Within r2SCAN, RbBi2F7 in Cmmm is found to have a net spin moment of 0.00 μ_B/atom. Within r2SCAN, tetragonal Ge2 Ni2 Tb1 in I4/mmm (remark: 4f moments left out) is found to have a net spin moment of 0.00 μ_B/atom. ZrS3 in P21/m was studied in HSE06+D3, where its net spin moment equals 0.00 μ_B/atom. orthorhombic Ca1 O6 Pb2 Pd1 in Cmmm was studied in r2SCAN, where its net spin moment equals 0.00 μ_B/atom. tetragonal caesium tetrachloroaluminate (CsAlCl4) in I4_1/a was studied in r²SCAN+rVV10, where its net spin moment equals 0.00 μ_B/atom. hexagonal Ir1 Sb1 in P6_3/mmc was studied in r²SCAN+rVV10, where its net spin moment equals 0.00 μ_B/atom. Within r2SCAN, Cu3Au-type Zr3In is found to have a net spin moment of 0.00 μ_B/atom. Within r2SCAN, rhombohedral Lu2 Ru1 S1 in R-3m is found to have a net spin moment of 0.00 μ_B/atom. Within r²SCAN+rVV10, tetragonal sodium tetrahydridoborate (NaBH4) in P4_2/nmc is found to have a net spin moment of 0.00 μ_B/atom. orthorhombic Li1 Nb3 O20 Ti6 in Cmm2 was studied in r2SCAN, where its net spin moment equals 0.00 μ_B/atom. tetragonal Ag1 Au5 in P4/mmm was studied in r2SCAN, where its net spin moment equals 0.00 μ_B/atom. Within r²SCAN+rVV10, trigonal Bi1 Pb1 Tl1 in P3m1 is found to have a net spin moment of 0.00 μ_B/atom. orthorhombic B1 Mg1 Ru1 in Fddd was studied in r2SCAN, where its net spin moment equals 0.00 μ_B/atom. Within PBEsol, tetragonal Al2 Sc1 Zn1 in P4/mmm is found to have a net spin moment of 0.00 μ_B/atom. BaH2 in P4/nmm was studied in r²SCAN+rVV10, where its net spin moment equals 0.00 μ_B/atom. Within PBEsol, tetragonal Ba1 Cu1 P2 Zn1 in I-4m2 is found to have a net spin moment of 0.00 μ_B/atom.